First-principles data

| Compound | Symmetry | System | Method | Formation energy [eV per atom] | lab value |
|---|---|---|---|---|---|
| rock-salt YP | Fm-3m | - | r2SCAN+rVV10 | -1.89 | formation enthalpy = -73.7 kcal/mol (NaCl type) |
| CaNi5 | P6/mmm | - | DFT (r2SCAN) | -0.08 | - |
| Cu2Sb-type MnAlGe | P4/nmm | - | DFT (r2SCAN) | -0.20 | - |
| CuZn2AlSe4 | Cm | - | DFT (r2SCAN) | -0.78 | - |
| TiTaTe4 | P-3m1 | - | r2SCAN+rVV10 | -0.61 | - |
| Hf6CoGa2 | P-62m | - | DFT (r2SCAN) | -0.39 | - |
| ZrWO4 | P-1 | - | DFT (r2SCAN) | -2.82 | - |
| cubic BaSnO3 | Pm-3m | - | DFT (r2SCAN) | -2.46 | - |
| YRh3 | P6_3/mmc | - | DFT (r2SCAN) | -0.60 | - |
| PbMn2O6 | P-31m | - | r2SCAN+U | -1.61 | - |
| Si2N3H | Cmc2_1 | - | r2SCAN+rVV10 | -1.14 | - |
| La3Ni2Ge2 | Pbcm | - | DFT-PBEsol | -0.67 | - |
| Na5Ni9O16 | P2/m | - | r2SCAN+U | -1.22 | - |
| Sr5(BO3)3Cl | C222_1 | - | PBE0 | -2.95 | - |
| KTl2ScF6 | Fm-3m | - | DFT (r2SCAN) | -3.08 | - |
| Mg2FeH6 | Fm-3m | - | DFT (r2SCAN) | -0.32 | formation enthalpy = -232.2 kJ/mol |
| Ti2VO4 | C2/m | - | r2SCAN+U | -2.84 | - |
| C18H14O2N4 | C2/c | - | r2SCAN+D4 | -0.09 | - |
| Y2SbO2 | I4/mmm | - | DFT (r2SCAN) | -2.97 | - |
| Zr2ZnN | P63/mmc | - | DFT (r2SCAN) | -1.06 | - |
| Y12Co6Ga | Im-3 | - | DFT (r2SCAN) | -0.13 | - |
| Sr3Fe2O5Br2 | I4/mmm | - | HSE06+D3 | -2.44 | - |
| CuGaTeS | Cc | - | r2SCAN+rVV10 | -0.48 | - |
| NiSbAs | Pmn2_1 | - | DFT (r2SCAN) | -0.23 | - |
| MgVO3 | Pnma | - | r2SCAN+U | -2.67 | - |
| NaRh2O4 | Fd-3m | - | DFT (r2SCAN) | -1.17 | - |
| Zn3BeSe4 | I-42m | - | r2SCAN+rVV10 | -0.85 | - |
| Pd5TlSe | P4/mmm | - | DFT (r2SCAN) | -0.26 | - |
| LiSrCl3 | R3c | - | DFT (r2SCAN) | -2.49 | - |
| Na3ZrF7 | Cm | spin polarisation off | DFT (r2SCAN) | -3.53 | - |
| YCrB4 | Pbam | - | r2SCAN+rVV10 | -0.72 | - |
| TlPt2S3 | P-3m1 | - | DFT (r2SCAN) | -0.55 | - |